First-principles data

When Co(EtCp)2 adsorbed on Al/Co-terminated CoAl(110) precovered with 1.9 CH3CH(CH2)CH3 per nm² (1.6 nm² cell) is calculated with rev-vdW-DF2 (remark: this method missed its lab check on clean surfaces; the program warned about an electronic state), the adsorption energy (negative if bound) is -1.54 eV and the change in adsorption energy from the clean surface (positive if weaker) is 0.19 eV. We ran HSE06 on W on Ga's site in β-Ga2O3 (C2/m) (charge +2, spin 1/2, on the Ga site with 6 O at a mean 2.00 Å, about Cs symmetry, nucleus: Ga with 4 O at 1.82 to 1.91 Å, 3.51 Å from the atom with the most spin, mean of 2 alike) and found that its quadrupole coupling eQVzz/h of ⁶⁹Ga is 25.6 MHz, its field-gradient asymmetry η is 0.24, its net spin on the atom (in its Voronoi cell) is 0.001 electrons, its net s spin on the atom (in its PAW sphere) is 0.001 electrons and its net p spin on the atom (in its PAW sphere) is 0.001 electrons. When an O atom (bonded to 2 Ga and 1 Zn; 2.96 Å from the defect) at an O vacancy holding one H (charge +1; as H on metal; the missing O was bonded to 1 Ga and 3 Zn; nearest metals Ga at 1.7 Å, Zn at 2.1 Å, Zn at 2.1 Å, Zn at 2.3 Å and Ga at 3.0 Å) in a-InGaZnO (In:Ga:Zn = 1:3:2) is calculated with r2SCAN (remark: not checked against measurements; a learned potential made the glass; without the cell's charged background, about 0.2 eV higher per unit of positive charge; with the core hole its sign may differ), the initial-state O 1s binding-energy shift (relative to its element's mean in the defect-free film) is 0.41 eV and the initial-state O 1s binding-energy shift (relative to the same atom without the defect) is 0.32 eV. When O at the coincidence interface between Ru(0001) and β-Si₃N₄(0001) (on the highest-compression Ru site, 1 solute per 1.58 nm², 25:3 surface-cell ratio, 30° in-plane rotation, Si₃N₄ under 2.6% and 2.6% strain) is calculated with r2SCAN (remark: not checked against measurements; an idealized interface, with no sites tried inside the Si3N4), the segregation energy from an interstitial site in bulk Ru (negative if bound) is -0.94 eV. When interstitial F in diamond-cubic Ge (Fd-3m) (at the measured lattice, charge +1, atom: Ge with 1 F at 1.90 Å and 3 Ge at 2.42 to 2.43 Å, 1.9 Å from the defect) is calculated with r2SCAN, the Bader charge of Ge (ground state) is 0.41 e and the change in the Bader charge of Ge (from the perfect crystal) is 0.41 e. When the gas-phase dissociative ionization e⁻ + MoCl4(OEt) → MoCl4 + OEt⁺ (rearranged) + 2 e⁻ is calculated with PBE0-D3(BJ)//ωB97X-D3(BJ) (remark: not checked against measurements), the thermochemical threshold energy at 0 K is 8.57 eV. When tetragonal (P42/nmc) HfO2 with La on 6.25% of the cation sites and Ta on 6.25% of the cation sites (clamped to the polar phase's (001) plane at 0% biaxial strain, in its own lowest orientation, one quasi-random Hf28La2Ta2O64 cell) is calculated with LDA (remark: not checked against measurements; the tetragonal cell is distorted, and is tetragonal only on average), the shortest edge of the pseudocubic cell is 5.017 Å, the middle edge of the pseudocubic cell is 5.058 Å and the longest edge of the pseudocubic cell is 5.203 Å. We ran LDA on La-substituted polar orthorhombic HfO₂ with La on 6.25% of cation sites and 1.56% of the O sites vacant to compensate it ((111) thin film under +2% epitaxial strain, equal biaxial, one Hf₃₀La₂O₆₃ SQS supercell, single-domain, Cartesian 1 along the longest lattice vector of the polar cell, 3 along +P with fluorite as the zero of polarization) (remark: not checked against measurements) and found that its elastic constant C44 is 82 GPa, its elastic constant C55 is 69 GPa and its elastic constant C66 is 105 GPa. When tin-doped Hf₀.₅Zr₀.₅O₂, monoclinic P21/c polymorph, 6.25% cation-site doping (εxx = εyy = +2% referred to the polar phase's (001) plane, this phase's own lowest-energy orientation, one SQS realization, Hf₁₅Zr₁₅Sn₂O₆₄) is calculated with HSE06 on r2SCAN+rVV10 geometries (remark: not checked against measurements), the computed band gap (counting any defect levels) is 5.21 eV. When the surface reaction SiBrCl₂(ads) → SiBrCl(ads) + Cl(ads) on C49-TiSi₂(021) with Si termination (lattice parameters a < c < b) is calculated with rev-vdW-DF2 (remark: the saddle has no imaginary mode on a rigid slab; the barrier may be too low, as DFT didn't follow the whole path), the Si-Cl distance in the transition state (breaking bond) is 2.88 Å, the net Bader charge on the adsorbate in the transition state is -0.75 e and the zero-point correction to the forward barrier is -0.03 eV. When the Sn_C defect in 4H-CSi (4H polytype, C(h) site, q = 0, defect concentration 1×10²⁰ cm⁻³) is calculated with HSE06 (partly with r2SCAN force constants) + T-matrix and Boltzmann transport (remark: the same calculation in r2SCAN missed its lab check; from a small supercell, whose images affect the defect strongly), the mean phonon-defect scattering rate from the mass change alone (2 THz) is 1.3 ns⁻¹, the mean phonon-defect scattering rate from the mass change alone (3 THz) is 11 ns⁻¹, the mean phonon-defect scattering rate from the mass change alone (4 THz) is 77 ns⁻¹, the mean phonon-defect scattering rate from the mass change alone (6 THz) is 310 ns⁻¹, the mean phonon-defect scattering rate from the mass change alone (8 THz) is 79 ns⁻¹ and the mean phonon-defect scattering rate from the mass change alone (12 THz) is 75 ns⁻¹. We ran r2SCAN on r2SCAN+rVV10 geometries on an O atom (bonded to 2 H, and to Si of the surface; donating an H bond to O) of intact adsorbed H2O on dried a-SiO₂ with strained, exposed Si atoms and 1.4 free OH groups per nm² (surface coverage 0.69 nm⁻²) (remark: one small patch, and a learned potential made the glass; the surface is metastable, as it has a lower form; at best metastable, as a reacted form is lower) and found that its Bader charge of O (ground state) is -1.44 e, its Bader charge of O (with the core hole, counting its charge) is -0.90 e and its adsorbate's gain of Bader electrons with the core hole (which overstates the charge transfer) is 0.21.